Calculated properties

formula	symmetry	functional	result
Ga6La2Ca	P6/mmm, #191	DFT-r2SCAN	states at the Fermi level per eV per atom of its element (Ca 3d) 0.40; states at the Fermi level per eV per atom of its element (La 5d) 0.89; states at the Fermi level per eV per atom of its element (La 4f) 0.064; states at the Fermi level per eV per atom of its element (Ga 4s) 0.017; states at the Fermi level per eV per atom of its element (Ga 4p) 0.27
C17H18BrO2P	P-1, #2	r²SCAN + spin-orbit coupling	valence spin splitting 0.00 meV; valence spin splitting coefficient α 0.00 eV Å; conduction spin splitting 0.00 meV; conduction spin splitting coefficient α 0.00 eV Å
Sr2FeAuO6	C2/m	r²SCAN+U	sizes of spin moments (with spin-orbit coupling, Fe) 3.82 μB
Zn4Cu2Sr9O14	C2/m, #12	DFT-r2SCAN	mean Bader basin volume (Sr) 16.8 Å³; mean Bader basin volume (Cu) 18.8 Å³; mean Bader basin volume (Zn) 11.0 Å³; mean Bader basin volume (O) 15.3 Å³
ZnPbCs2O4	I-4, #82	r²SCAN + spin-orbit coupling	valence spin splitting 0.00 meV; valence spin splitting coefficient α 0.06 eV Å; conduction spin splitting 0.00 meV
K2TeS3	P21/c, #14	DFT-HSE06	calculated band gap 3.2 eV
WV4Nb	F-43m, #216	DFT-r2SCAN	colour CIELAB (L*) 84; colour CIELAB (a*) -3; colour CIELAB (b*) 4; colour CIELAB (C*) 5
C8H10Br2N6Zn	P-1, #2	r²SCAN+rVV10	formation energy -0.2 eV per atom